Calculated properties

With r2SCAN, we obtain for the (11-20) surface of RbMgSbBr6 (P312) (7.1 Å film) an electron affinity of 3.7 eV. With PBEsol+D3(BJ), we obtain for the (010) surface of Ga6PAs5 (Cm) (11.9 Å film) an electron affinity of 4.1 eV.